{"formula": "1T-zirconium diselenide", "sg": "P3̄m1, no. 164", "xc": "AFQMC on cohesion (with the RPA's size correction)", "cohesive energy by AFQMC [eV per atom]": 5.39, "share of the cohesive energy that comes from correlation [%]": 39, "expt.": "cohesive energy = 5.09 eV per atom (heats of formation)"}
{"formula": "BaCa2Br6", "sg": "P-31m", "xc": "AFQMC on cohesion (with the RPA's size correction)", "cohesive energy by AFQMC [eV per atom]": 3.959, "share of the cohesive energy that comes from correlation [%]": 22}